DFT results

When self-trapped holes (a peroxide at charge +2) in amorphous In-Ga-Zn oxide (In:Ga:Zn = 2:3:1) (EF = E_CBM, with the perfect film as reference) is calculated with DFT-r2SCAN (remark: a learned potential made the glass; not checked against measurements, and a related check on crystals missed), the standard deviation over sites of the formation energy at the VBM, charge +2 is 0.48 eV.